DFT results

A magnesium substitutional complexed with a monovacancy (Mg(C)–V(C)) in diamond (C) (net charge -3, spin state S = 1/2, defect symmetry ~Ci) was studied in PBEsol on HSE06 geometries (remark: not a gapped ground state in this method), where its spin population summed over all C atoms equals 0.97 electrons and its spin population summed over all Mg atoms equals 0.03 electrons.
Tantalum on the silicon site (Ta(Si)) in 4H-SiC in P6₃mc, #186 (4H, Q = -1, total spin 1, on Si_k, approximately C_3v site symmetry) was studied in DD-PBE0 on HSE06 geometries, where its spin population summed over all C atoms equals 0.47 electrons, its spin population summed over all Si atoms equals 0.54 electrons and its spin population summed over all Ta atoms equals 0.99 electrons.